Formula & Symmetry & Theory & Result \\
\hline
Ni₂FeGeO₆ & P1, no. 1 & r²SCAN+U shifted to the HSE06 gap & refractive index at 589 nm (at 57° from b) 2.37; refractive index at 589 nm (at 7° from c) 3.10; refractive index at 589 nm (at 15° from a) 3.49 \\
MnV₃O₉ (manganese vanadium oxide) & C2/c, no. 15 & HSE06 & theoretical least direct gap 2.66 eV \\
intermetallic Pt₂AgIn₄ & R3̄m, no. 166 & r2SCAN & theoretical band gap 0.00 eV \\
Rb₂PbHg₂Se₄ (rubidium lead mercury selenide) & C2/m, no. 12 & r²SCAN+rVV10 & electron effective mass 0.37 electron masses \\
SiCl₄ (silicon tetrachloride) & P2₁/c, no. 14 & r²SCAN+rVV10 & electrons per atom (filled shells, Si 3p) 1.9; electrons per atom (filled shells, Cl 3p) 5.3; band centre from the valence band top (filled shells, Cl 3p) -1.53 eV \\
intermetallic Sc₆Cu₅Ag & Cmmm, no. 65 & r2SCAN & permittivity at 633 nm (ε1) -2.8; permittivity at 633 nm (ε2) 7.0 \\
Sc4V2Ge3C3 & C2/c & r2SCAN & band centre from the Fermi level (filled shells, Ge 4p) -3.02 eV; electrons per atom (filled shells, C 2p) 3.4; band centre from the Fermi level (filled shells, C 2p) -3.15 eV \\
Ca3Ga2N4 & C2/c & r2SCAN & mean Bader charge (Ca) 1.46 e; mean Bader charge (Ga) 1.44 e; mean Bader charge (N) -1.82 e \\
Au₄In₃Sb₃ (gold indium antimonide) & P3m1, no. 156 & r2SCAN & mean Bader basin volume (Au) 24.5 Å³; mean Bader basin volume (In) 21.5 Å³; mean Bader basin volume (Sb) 26.5 Å³ \\
LaBeGe₂ (lanthanum beryllium germanide) & Cmcm, no. 63 & r2SCAN & volume 19.4 Å³ per atom \\
Y2O2(SO4) & I-42m & r²SCAN shifted to the HSE06 gap & refractive index at 589 nm (across c) 1.83; refractive index at 589 nm (along c) 1.78 \\
intermetallic CaMg₅Pd₆ & P2/m, no. 10 & r2SCAN & interband ε2 (0.5 eV) 93; interband ε2 (0.75 eV) 38; interband ε2 (1 eV) 18; interband ε2 (1.25 eV) 11; interband ε2 (1.5 eV) 7.7; interband ε2 (2 eV) 9.9 \\